Calculated properties

a (0 1 0)-oriented HfWTi2O8 surface in Cmmm, #65 (10.0 Å thick film) was studied in DFT-HSE06 (remark: doubtful: it includes the strain energy of another functional's geometry), where its γ_surf equals 0.5 J m-2.
Within DFT-r2SCAN, a (1 1 0)-oriented scandium monotelluride surface in P4/nmm, #129 (14.1 Å thick film) is found to have a γ_surf of 0.4 J m-2.